Relaxed structures from a DFT study of a Si vacancy near the interface of Si3N4 on Si(111)

They can include metastable forms and reference structures, such as a clean host or a free molecule. Learned potentials proposed many of the starting structures, and made any amorphous part.

A periodic cell (H25N83Si171, charge +2), relaxed in r2SCAN:
279
Lattice="11.5491 0 0 0 13.3358 0 -0.9832 0.6514 26.3475" pbc="T T T"
Si 7.431 6.495 0.428
Si 11.139 6.679 0.443
Si 1.613 3.4 0.473
Si 3.611 6.931 0.535
Si 1.789 10.183 0.646
Si 11.225 0.323 0.725
Si 5.27 3.605 0.673
Si 5.688 10.216 0.707
Si 3.49 0.199 0.767
Si 9.322 10.252 0.914
Si 9.342 3.386 0.996
Si 7.493 0.195 1.146
Si 1.648 5.702 1.173
Si 11.319 9.008 1.243
Si 7.483 8.864 1.381
Si 5.447 5.771 1.51
Si 3.695 9.112 1.457
Si 1.583 12.407 1.501
Si 5.469 12.421 1.548
Si 3.489 2.401 1.571
Si 7.258 2.491 1.613
Si 9.332 5.671 1.595
Si 11.34 2.429 1.719
Si 9.441 12.434 1.8
Si 1.673 5.728 3.664
Si 11.33 9.054 3.704
Si 7.45 9.018 3.779
Si 3.636 9.109 3.825
Si 3.558 2.428 3.915
Si 9.353 5.746 3.937
Si 5.511 5.782 3.879
Si 1.636 12.439 3.874
Si 5.485 12.453 3.89
Si 11.31 2.419 4.029
Si 7.382 2.457 3.951
Si 9.429 12.429 4.079
Si 1.698 7.949 4.534
Si 3.571 4.66 4.643
Si 9.408 7.994 4.609
Si 7.427 11.289 4.603
Si 5.485 1.329 4.733
Si 7.415 4.663 4.732
Si 11.331 4.668 4.674
Si 5.529 7.996 4.67
Si 3.58 11.337 4.659
Si 11.34 11.252 4.69
Si 1.683 1.301 4.771
Si 9.334 1.347 4.756
Si 1.7 7.972 6.923
Si -0.241 4.658 7.049
Si 3.589 4.651 7.036
Si 5.513 8.016 7.02
Si 9.382 8.001 6.965
Si -0.227 11.333 7.027
Si 7.411 11.335 6.975
Si 3.594 11.393 7.023
Si 1.685 1.34 7.124
Si 9.34 1.336 7.104
Si 5.507 1.351 7.088
Si 7.434 4.661 7.083
Si 1.7 10.208 7.72
Si 9.361 10.235 7.711
Si -0.23 6.893 7.753
Si 3.608 6.867 7.799
Si 7.446 6.904 7.772
Si 5.5 10.248 7.805
Si -0.257 0.241 7.863
Si 7.411 0.211 7.883
Si 3.618 0.269 7.943
Si 1.678 3.567 7.919
Si 5.518 3.564 7.919
Si 9.367 3.553 7.887
Si 1.705 10.267 10.034
Si 9.355 10.258 10.03
Si -0.241 6.907 10.091
Si 7.447 6.918 10.111
Si -0.249 0.29 10.234
Si 3.623 6.86 10.163
Si 5.487 10.271 10.16
Si 3.632 0.366 10.337
Si 9.358 3.525 10.266
Si 1.665 3.603 10.317
Si 5.557 3.58 10.324
Si 7.396 13.544 10.274
Si -0.238 9.163 10.719
Si 3.563 9.095 10.832
Si 7.45 9.145 10.826
Si 9.368 5.803 10.869
Si 9.381 12.439 10.906
Si 1.711 12.481 10.885
Si 1.673 5.853 11.021
Si 5.575 5.821 11.075
Si 5.468 12.437 11.138
Si 7.456 2.406 11.197
Si -0.262 2.508 11.179
Si 3.619 2.64 11.267
Si -0.301 9.132 12.996
Si 3.443 9.109 13.139
Si 7.416 9.119 13.133
Si 9.347 5.845 13.18
Si 9.373 12.367 13.222
Si 1.67 12.482 13.197
Si 1.716 5.92 13.366
Si 5.764 5.896 13.462
Si 5.394 12.327 13.549
Si -0.288 2.593 13.615
Si 7.459 2.283 13.658
Si 3.586 2.678 13.771
Si 9.37 8.078 13.891
Si -0.186 11.295 13.916
Si 5.407 8.178 13.996
Si 1.663 1.339 14.117
Si 1.521 8.115 14.097
Si 7.45 11.273 14.051
Si -0.231 5.068 14.235
Si 3.381 11.167 14.191
Si 9.561 1.084 14.35
Si 5.319 1.175 14.403
Si 7.648 4.627 14.354
N 3.511 3.445 15.398
H 7.645 11.041 15.511
N 9.681 8.247 15.597
N 5.426 8.784 15.599
N 0.163 11.238 15.643
N 1.932 1.15 15.81
H 7.117 2.008 15.786
N -0.55 5.879 15.833
N 1.028 8.448 15.802
N 3 10.474 15.816
N 9.858 13.57 15.881
N 8.101 4.785 16.026
H 9.351 9.122 15.998
N 4.81 1.024 16.131
H 6.211 8.479 16.17
Si 3.322 1.948 16.343
Si -0.43 7.627 16.33
Si 1.336 10.116 16.344
H 1.447 0.533 16.466
Si 4.308 9.598 16.623
H -0.3 3.156 16.695
Si 9.725 4.986 16.652
Si -0.584 12.38 16.699
N 7.185 2.16 16.792
N 10.262 3.353 16.819
Si 3.964 4.221 17
Si 7.08 3.866 17.197
Si 8.768 13.326 17.214
N 5.564 4.489 17.256
N 7.068 12.954 17.296
Si 5.976 1.069 17.411
H 3.258 7.609 17.429
H 1.974 5.423 17.499
H 8.2 7.809 17.533
H 3.514 12.402 17.588
N 3.67 8.487 17.736
N 5.22 10.562 17.69
N 9.666 11.867 17.668
N 3.233 2.778 17.812
N 2.933 5.411 17.837
N 0.615 13.025 17.809
N 10.838 8.134 18.049
N 0.998 10.38 18.037
Si 6.622 11.467 18.067
N 9.592 5.768 18.177
H 0.266 0.52 18.281
Si 9.616 2.684 18.259
N 9.385 1.01 18.441
Si 9.281 7.393 18.418
N 7.858 10.323 18.539
N 3.217 12.139 18.523
N 8.129 3.58 18.603
Si 1.555 11.909 18.748
H 10.081 5.323 18.946
N 5.133 1.397 19.017
Si 0.089 9.31 19.049
H 0.136 3.498 19.12
Si 9.248 11.182 19.149
Si 4.452 11.135 19.193
N 6.133 8.092 19.349
Si 4.442 8.35 19.252
Si 3.752 2.521 19.398
N -0.622 2.884 19.391
H 7.332 1.036 19.55
N 5.889 12.039 19.505
Si 3.072 5.516 19.576
Si 7.35 9.221 19.688
H 1.669 1.597 19.91
Si 8.693 0.637 19.953
N 3.692 7.059 20.024
N 8.476 7.739 20
N 10.35 10.127 20.012
Si 7.765 4.154 20.142
N 4.057 4.127 20.17
N 6.57 5.386 20.222
N 4.124 9.767 20.247
Si 5.572 13.557 20.189
N 8.598 12.298 20.322
N 1.519 6.047 20.436
Si 6.814 6.979 20.446
N 1.187 8.951 20.352
N 2.446 1.942 20.467
N 1.513 11.923 20.471
Si 2.215 7.617 20.768
H 9.074 7.834 20.829
N 9.257 4.495 20.909
Si 10.363 3.136 20.968
N 9.165 1.799 21.151
N 6.752 3.219 21.205
Si 5.473 4.385 21.169
N 7.209 9.903 21.223
N 4.37 12.913 21.287
Si 1.37 10.433 21.38
N 6.561 0.64 21.579
Si 2.772 12.457 21.65
N 0.309 3.881 21.743
Si 7.747 11.517 21.724
Si 0.657 5.538 21.824
Si 10.215 10.074 21.789
Si 7.599 1.954 21.963
Si 3.78 9.589 22.02
N 6.517 7.321 22.119
Si 2.078 1.923 22.186
N 2.766 8.173 22.323
N 2.75 10.87 22.351
Si 9.421 5.019 22.496
N 10.709 6.185 22.476
Si 6.609 8.937 22.548
N 0.153 10.4 22.521
N 9.127 11.14 22.613
Si 5.495 13.112 22.586
N 5.166 4.963 22.827
N 9.607 8.667 22.751
N 2.416 13.642 22.777
H 2.61 5.452 23.005
N 6.538 11.864 23.015
N 5.084 9.512 23.064
N 0.609 1.919 23.181
N 3.337 2.667 23.22
N 1.687 5.839 23.211
N 8.046 5.484 23.299
N 9.955 3.622 23.41
Si 6.442 6.08 23.359
Si 0.106 3.528 23.463
Si 10.494 7.444 23.621
N 7.807 1.913 23.662
Si 1.984 7.497 23.727
Si 8.91 9.886 23.796
Si 3.299 1.06 24.023
Si 4.379 3.839 23.973
N 4.966 13.894 24.023
N 0.442 8.169 24.11
N 7.291 9.498 24.088
Si 5.946 10.622 24.069
Si 0.206 9.908 24.176
Si 6.354 1.533 24.556
Si 9.122 2.673 24.578
Si 0.592 1.716 24.887
N 5.593 2.991 24.865
H 3.919 7.903 24.932
N 10.185 10.129 24.911
Si 8.35 5.69 24.976
H 2.048 11.153 24.961
N 0.639 3.495 25.15
N 6.723 6.431 25.134
N 9.686 6.855 25.11
N 2.959 7.638 25.14
H 6.279 3.671 25.191
H 4.951 12.242 25.199
H 3.299 5.528 25.291
N 1.145 10.808 25.263
H 10.15 11.072 25.284
N 2.166 1 25.383
N 10.354 1.476 25.352
N 3.851 4.681 25.363
N 5.057 11.239 25.37
N 8.534 4.035 25.598
H 7.676 13.346 25.601
H 8.151 11.296 25.825
N 7.077 0.783 25.864

A periodic cell (H25N83Si171, charge +3, net moment 1 μB), relaxed in r2SCAN:
279
Lattice="11.5491 0 0 0 13.3358 0 -0.9832 0.6514 26.3475" pbc="T T T"
Si 7.434 6.489 0.42
Si 11.139 6.676 0.435
Si 1.613 3.4 0.464
Si 3.609 6.93 0.529
Si 1.79 10.175 0.639
Si 11.215 0.32 0.717
Si 5.264 3.608 0.659
Si 5.691 10.217 0.704
Si 3.483 0.196 0.761
Si 9.323 10.25 0.91
Si 9.339 3.384 0.991
Si 7.489 0.193 1.144
Si 1.655 5.7 1.176
Si 11.324 9.006 1.239
Si 7.489 8.863 1.385
Si 5.458 5.772 1.512
Si 3.707 9.114 1.462
Si 1.583 12.407 1.507
Si 3.497 2.401 1.571
Si 7.261 2.489 1.62
Si 9.342 5.67 1.598
Si 5.469 12.423 1.553
Si 11.352 2.428 1.718
Si 9.442 12.432 1.8
Si 1.677 5.728 3.663
Si 11.334 9.054 3.7
Si 7.452 9.019 3.779
Si 3.639 9.111 3.827
Si 3.561 2.427 3.914
Si 9.356 5.747 3.938
Si 5.515 5.783 3.878
Si 1.635 12.437 3.876
Si 5.484 12.454 3.893
Si 11.311 2.418 4.027
Si 7.383 2.458 3.955
Si 9.428 12.429 4.078
Si 1.703 7.95 4.534
Si 3.576 4.661 4.644
Si 9.413 7.997 4.605
Si 7.429 11.289 4.606
Si 5.489 1.329 4.739
Si 7.42 4.665 4.734
Si 11.336 4.668 4.672
Si 5.534 7.999 4.67
Si 3.582 11.34 4.665
Si 11.341 11.25 4.691
Si 1.687 1.3 4.771
Si 9.338 1.346 4.759
Si 1.706 7.973 6.923
Si 3.595 4.65 7.038
Si -0.237 4.655 7.046
Si 5.518 8.018 7.02
Si 9.386 8.005 6.96
Si -0.225 11.334 7.028
Si 7.414 11.336 6.977
Si 3.597 11.393 7.028
Si 1.69 1.336 7.123
Si 9.344 1.336 7.106
Si 5.511 1.35 7.093
Si 7.439 4.661 7.085
Si -0.229 6.893 7.736
Si 1.703 10.209 7.719
Si 9.363 10.235 7.71
Si 3.615 6.868 7.796
Si 7.451 6.905 7.763
Si 5.503 10.25 7.805
Si -0.254 0.241 7.864
Si 7.414 0.21 7.884
Si 3.621 0.27 7.949
Si 1.681 3.564 7.911
Si 5.524 3.564 7.92
Si 9.371 3.552 7.885
Si 1.711 10.27 10.033
Si 9.362 10.259 10.029
Si -0.244 6.914 10.073
Si 7.462 6.924 10.101
Si -0.245 0.288 10.236
Si 3.642 6.869 10.162
Si 5.494 10.275 10.161
Si 3.637 0.364 10.343
Si 9.362 3.524 10.264
Si 1.668 3.588 10.309
Si 5.568 3.575 10.327
Si 7.401 13.543 10.275
Si -0.231 9.164 10.712
Si 3.567 9.1 10.832
Si 7.454 9.148 10.821
Si 9.374 5.801 10.861
Si 9.383 12.438 10.905
Si 1.715 12.482 10.886
Si 1.679 5.847 10.964
Si 5.593 5.818 11.064
Si 5.473 12.438 11.142
Si 7.463 2.402 11.197
Si -0.262 2.506 11.177
Si 3.623 2.642 11.266
Si -0.303 9.13 12.989
Si 3.456 9.113 13.139
Si 7.424 9.117 13.127
Si 9.339 5.853 13.172
Si 9.373 12.355 13.221
Si 1.675 12.477 13.198
Si 1.539 6.001 13.287
Si 5.889 5.938 13.44
Si -0.286 2.578 13.613
Si 5.4 12.322 13.553
Si 7.464 2.269 13.657
Si 3.591 2.658 13.769
Si 9.373 8.079 13.893
Si -0.181 11.295 13.922
Si 5.413 8.184 14.009
Si 1.664 1.332 14.12
Si 1.533 8.147 14.117
Si 7.45 11.268 14.059
Si 3.385 11.17 14.199
Si -0.276 5.037 14.26
Si 9.56 1.074 14.357
Si 5.324 1.169 14.407
Si 7.672 4.609 14.365
N 3.509 3.451 15.386
H 7.65 11.03 15.517
N 9.682 8.25 15.597
N 5.433 8.785 15.609
N 0.165 11.24 15.647
N 1.932 1.15 15.812
H 7.108 2.012 15.786
N -0.557 5.876 15.843
N 1.026 8.453 15.808
N 3.001 10.471 15.817
N 9.857 13.566 15.884
N 8.109 4.782 16.033
H 9.346 9.12 16.002
N 4.809 1.028 16.13
H 6.214 8.476 16.185
Si 3.322 1.953 16.339
Si -0.434 7.629 16.336
Si 1.337 10.123 16.354
H 1.448 0.536 16.473
Si 4.308 9.598 16.63
H -0.291 3.16 16.72
Si 9.727 4.982 16.675
Si -0.584 12.38 16.706
N 7.182 2.161 16.792
N 10.267 3.349 16.823
Si 3.964 4.227 16.997
Si 7.078 3.865 17.2
N 5.564 4.497 17.245
Si 8.765 13.32 17.217
N 7.065 12.952 17.294
Si 5.974 1.068 17.413
H 3.256 7.607 17.434
H 1.969 5.413 17.502
H 8.206 7.805 17.534
H 3.513 12.408 17.594
N 3.667 8.486 17.739
N 5.217 10.563 17.694
N 9.664 11.863 17.67
N 3.236 2.784 17.806
N 2.93 5.416 17.833
N 0.614 13.028 17.812
N 10.837 8.136 18.05
N 0.996 10.383 18.042
Si 6.619 11.467 18.071
N 9.596 5.768 18.194
H 0.262 0.523 18.285
Si 9.614 2.677 18.261
N 9.38 1.005 18.443
Si 9.282 7.392 18.427
N 7.855 10.322 18.541
N 3.215 12.141 18.528
N 8.128 3.579 18.602
Si 1.554 11.913 18.753
N 5.129 1.398 19.015
H 10.047 5.312 18.98
H 0.132 3.494 19.122
Si 0.088 9.31 19.053
Si 4.45 11.137 19.198
Si 9.245 11.18 19.152
N 6.131 8.092 19.349
Si 4.44 8.351 19.254
Si 3.749 2.523 19.395
N -0.624 2.878 19.391
N 5.888 12.04 19.507
H 7.328 1.033 19.551
Si 3.07 5.518 19.574
Si 7.347 9.222 19.69
H 1.667 1.592 19.906
Si 8.689 0.634 19.956
N 3.691 7.059 20.026
N 8.473 7.74 20.004
N 10.348 10.126 20.014
Si 7.762 4.153 20.142
N 4.054 4.128 20.167
N 6.568 5.386 20.22
N 4.122 9.767 20.25
Si 5.568 13.558 20.191
N 8.596 12.296 20.325
N 1.518 6.046 20.434
Si 6.811 6.978 20.446
N 1.185 8.951 20.354
N 2.443 1.943 20.463
N 1.51 11.923 20.475
Si 2.214 7.617 20.769
H 9.069 7.836 20.835
N 9.256 4.492 20.907
Si 10.361 3.131 20.967
N 9.16 1.796 21.153
N 6.748 3.218 21.203
Si 5.47 4.384 21.166
N 7.205 9.902 21.226
N 4.367 12.911 21.287
Si 1.368 10.433 21.383
N 6.556 0.641 21.581
N 0.307 3.879 21.741
Si 7.745 11.515 21.726
Si 2.769 12.456 21.651
Si 0.656 5.536 21.82
Si 10.212 10.074 21.79
Si 7.593 1.954 21.962
Si 3.778 9.589 22.022
N 6.514 7.32 22.119
Si 2.074 1.924 22.181
N 2.764 8.173 22.324
N 2.747 10.87 22.355
Si 9.42 5.018 22.492
N 10.707 6.184 22.473
N 0.15 10.398 22.523
Si 6.606 8.935 22.55
N 9.125 11.138 22.617
Si 5.492 13.111 22.587
N 5.164 4.961 22.825
N 9.604 8.665 22.753
N 2.412 13.643 22.775
H 2.607 5.452 23.002
N 6.537 11.865 23.017
N 5.081 9.511 23.068
N 0.604 1.918 23.178
N 3.331 2.668 23.219
N 1.685 5.837 23.21
N 8.044 5.482 23.296
N 9.953 3.623 23.409
Si 6.44 6.077 23.355
Si 0.104 3.528 23.459
Si 10.493 7.442 23.617
N 7.798 1.918 23.662
Si 1.98 7.495 23.723
Si 8.908 9.884 23.798
Si 3.296 1.061 24.018
Si 4.374 3.84 23.968
N 4.961 13.894 24.024
N 0.439 8.166 24.113
N 7.288 9.496 24.091
Si 5.945 10.622 24.069
Si 0.203 9.905 24.174
Si 6.346 1.536 24.556
Si 9.116 2.673 24.573
Si 0.586 1.713 24.882
N 5.582 2.992 24.874
H 3.91 7.932 24.929
N 10.184 10.13 24.914
Si 8.35 5.688 24.971
H 2.048 11.152 24.955
N 0.637 3.493 25.147
N 6.721 6.427 25.132
N 9.685 6.851 25.108
N 2.958 7.64 25.139
H 6.27 3.674 25.191
H 4.947 12.243 25.197
H 3.31 5.547 25.28
N 1.148 10.802 25.262
H 10.149 11.079 25.273
N 2.16 1 25.381
N 10.349 1.475 25.351
N 3.844 4.689 25.356
N 5.057 11.24 25.371
N 8.532 4.034 25.599
H 7.669 13.348 25.596
H 8.149 11.295 25.823
N 7.073 0.786 25.864

A periodic cell (H25N83Si171, charge +2), relaxed in r2SCAN:
279
Lattice="11.5491 0 0 0 13.3358 0 -0.9832 0.6514 26.3475" pbc="T T T"
Si 7.405 6.506 0.434
Si 1.6 3.392 0.49
Si 11.119 6.689 0.468
Si 3.601 6.945 0.585
Si 3.479 0.192 0.746
Si 11.2 0.312 0.727
Si 5.266 3.615 0.665
Si 1.772 10.193 0.671
Si 5.674 10.217 0.711
Si 9.305 10.249 0.923
Si 9.349 3.381 0.967
Si 7.469 0.195 1.14
Si 1.629 5.7 1.173
Si 11.303 9.011 1.268
Si 7.463 8.862 1.375
Si 3.485 2.391 1.546
Si 5.429 5.766 1.52
Si 3.674 9.123 1.476
Si 1.563 12.411 1.493
Si 5.45 12.415 1.543
Si 7.256 2.494 1.586
Si 9.305 5.662 1.575
Si 11.322 2.415 1.713
Si 9.413 12.433 1.8
Si 1.677 5.72 3.665
Si 11.329 9.044 3.723
Si 7.452 9.004 3.779
Si 3.642 9.098 3.84
Si 3.569 2.413 3.899
Si 7.396 2.446 3.933
Si 9.358 5.729 3.922
Si 5.521 5.767 3.887
Si 1.639 12.427 3.872
Si 5.488 12.434 3.886
Si 11.318 2.405 4.025
Si 9.43 12.418 4.082
Si 1.7 7.939 4.537
Si 3.573 4.643 4.627
Si 9.401 7.973 4.604
Si 7.427 11.271 4.595
Si 5.494 1.31 4.701
Si 9.341 1.333 4.747
Si 7.427 4.647 4.719
Si 11.331 4.654 4.654
Si 5.532 7.979 4.669
Si 11.339 11.242 4.693
Si 3.579 11.322 4.653
Si 1.687 1.287 4.753
Si 1.716 7.958 6.932
Si -0.22 4.642 7.029
Si 3.612 4.63 7.02
Si 5.534 7.991 7.021
Si 9.388 7.976 6.968
Si -0.215 11.31 7.038
Si 7.431 11.308 6.972
Si 3.613 11.358 7.014
Si 1.708 1.313 7.107
Si 5.536 1.316 7.054
Si 9.366 1.317 7.1
Si 7.468 4.643 7.068
Si -0.219 6.873 7.737
Si 1.716 10.196 7.735
Si 9.369 10.204 7.716
Si 3.625 6.845 7.79
Si 7.455 6.875 7.787
Si 5.519 10.221 7.803
Si -0.233 0.219 7.861
Si 3.64 0.232 7.9
Si 1.691 3.544 7.88
Si 5.553 3.529 7.853
Si 9.397 3.532 7.875
Si 7.434 13.52 7.862
Si 9.369 10.213 10.043
Si -0.223 6.888 10.079
Si 7.447 6.871 10.135
Si 1.74 10.251 10.059
Si -0.205 0.256 10.241
Si 5.611 3.53 10.233
Si 3.676 6.824 10.156
Si 5.524 10.23 10.164
Si 3.678 0.29 10.275
Si 9.41 3.509 10.257
Si 1.704 3.563 10.274
Si 7.445 13.512 10.255
Si -0.205 9.141 10.714
Si 3.594 9.06 10.841
Si 9.397 5.781 10.866
Si 7.467 9.093 10.865
Si 9.418 12.4 10.893
Si 1.755 12.471 10.929
Si 1.71 5.819 10.96
Si 3.669 2.551 11.125
Si 5.598 5.727 11.077
Si 5.515 12.406 11.117
Si 7.509 2.375 11.155
Si -0.212 2.481 11.168
Si -0.281 9.178 12.993
Si 9.368 5.863 13.177
Si 7.344 9.007 13.184
Si 3.502 9.091 13.154
Si 9.411 12.307 13.21
Si 1.616 6.002 13.29
Si 1.782 12.621 13.264
Si 4.203 3.088 13.42
Si 5.487 5.416 13.484
Si 5.45 12.37 13.532
Si 7.662 2.272 13.625
Si -0.244 2.612 13.617
Si 9.391 8.098 13.889
Si -0.086 11.362 13.915
Si 5.358 7.93 14.032
Si 7.46 11.209 14.04
Si 1.549 8.16 14.103
Si -0.235 5.075 14.246
Si 3.438 11.176 14.199
Si 9.649 1.027 14.32
Si 5.55 1.291 14.288
Si 7.723 4.61 14.32
Si 1.681 1.519 14.367
N 2.983 2.719 14.608
H 7.64 11.027 15.512
N 9.701 8.239 15.602
N 5.349 8.586 15.637
N 0.195 11.256 15.657
H 7.219 2.043 15.778
N 1.047 8.455 15.812
N 3.021 10.455 15.817
N -0.495 5.881 15.861
N 9.882 13.575 15.89
N 1.921 1.097 16.019
N 4.892 1.223 15.994
N 8.207 4.742 16.011
H 9.37 9.114 16.002
Si 3.346 2.001 16.186
H 6.1 8.242 16.235
Si -0.411 7.634 16.335
Si 1.354 10.121 16.351
Si 4.299 9.534 16.625
H 1.452 0.497 16.698
Si 9.805 4.978 16.687
Si -0.595 12.368 16.71
N 7.249 2.168 16.792
H -0.199 3.142 16.754
N 10.381 3.369 16.942
Si 7.231 3.861 17.204
Si 8.766 13.345 17.202
Si 5.992 1.096 17.333
N 5.735 4.572 17.299
N 7.053 12.967 17.255
H 2.14 5.406 17.445
H 3.207 7.624 17.507
H 8.193 7.816 17.524
H 3.454 12.349 17.54
N 3.337 2.902 17.678
N 5.21 10.542 17.664
N 9.631 11.863 17.654
Si 4.238 4.382 17.823
N 3.627 8.499 17.801
N 0.549 13.003 17.88
N 2.969 5.537 18.01
N 1 10.37 18.045
Si 6.606 11.465 18.026
N 10.838 8.145 18.057
N 9.601 5.782 18.194
Si 9.708 2.665 18.345
Si 9.277 7.408 18.41
H 0.133 13.773 18.399
N 9.399 0.997 18.46
N 7.834 10.323 18.526
N 3.191 12.138 18.498
N 8.213 3.567 18.63
Si 1.532 11.898 18.76
N 5.077 1.377 18.944
H 10.06 5.352 18.99
Si 0.073 9.326 19.058
Si 9.22 11.184 19.141
Si 4.435 11.142 19.164
Si 3.677 2.423 19.311
H 0.128 3.501 19.308
Si 4.41 8.377 19.308
N 6.1 8.093 19.363
H 7.303 1.03 19.501
N -0.582 2.817 19.544
N 5.872 12.046 19.457
Si 2.955 5.63 19.721
Si 7.318 9.232 19.679
Si 8.66 0.63 19.949
H 1.52 1.8 19.86
N 4.105 4.166 19.955
N 8.461 7.758 19.992
N 10.328 10.141 20.013
Si 7.811 4.161 20.147
N 3.661 7.118 20.147
Si 5.553 13.556 20.143
N 6.605 5.396 20.204
N 4.107 9.81 20.267
N 8.558 12.296 20.313
N 2.369 1.995 20.394
N 1.156 8.993 20.382
N 1.47 6.112 20.545
Si 6.818 6.994 20.452
N 1.487 11.939 20.472
H 9.056 7.87 20.822
N 9.288 4.506 20.924
Si 2.172 7.699 20.864
Si 10.338 3.095 21.118
Si 5.507 4.395 21.129
N 9.114 1.773 21.164
N 6.757 3.223 21.172
N 7.179 9.907 21.216
N 4.338 12.927 21.229
Si 1.348 10.474 21.412
N 6.51 0.658 21.536
Si 2.743 12.497 21.618
Si 7.723 11.514 21.717
N 0.396 3.892 21.817
Si 10.199 10.087 21.795
Si 0.658 5.562 21.948
Si 7.558 1.941 21.956
Si 3.759 9.652 22.047
N 6.505 7.328 22.12
Si 2.001 1.991 22.157
N 2.718 8.265 22.391
N 2.733 10.936 22.369
Si 9.4 5.036 22.51
N 0.128 10.432 22.541
Si 5.452 13.123 22.547
N 10.698 6.178 22.551
Si 6.586 8.948 22.551
N 9.101 11.149 22.605
N 2.391 13.71 22.701
N 5.136 4.964 22.769
N 9.593 8.678 22.757
N 6.505 11.886 22.988
H 2.619 5.519 23.114
N 5.068 9.532 23.07
N 0.543 1.886 23.178
N 3.279 2.714 23.185
N 9.927 3.545 23.306
N 8.023 5.482 23.302
N 1.696 5.911 23.297
Si 6.421 6.084 23.358
Si 0.087 3.502 23.501
N 7.762 1.894 23.647
Si 10.468 7.468 23.666
Si 1.966 7.565 23.802
Si 8.89 9.905 23.799
Si 4.345 3.857 23.949
Si 3.253 1.089 23.979
N 4.915 13.911 23.972
N 0.408 8.206 24.147
N 7.271 9.519 24.08
Si 5.931 10.649 24.07
Si 0.176 9.946 24.201
Si 6.307 1.522 24.542
Si 9.092 2.639 24.552
N 5.554 2.989 24.82
Si 0.544 1.675 24.887
N 10.153 10.16 24.915
Si 8.323 5.695 24.99
H 3.897 8.024 24.985
H 2.028 11.176 24.983
N 6.691 6.427 25.124
N 9.648 6.873 25.127
N 0.597 3.47 25.158
H 6.225 3.665 25.184
N 2.957 7.696 25.189
H 4.914 12.254 25.203
N 2.139 0.988 25.349
N 10.311 1.448 25.333
N 3.857 4.712 25.343
H 3.332 5.577 25.288
N 1.121 10.836 25.28
H 10.104 11.09 25.314
N 5.039 11.254 25.368
N 8.553 4.024 25.556
H 7.63 13.332 25.584
N 7.022 0.764 25.845
H 8.132 11.295 25.832
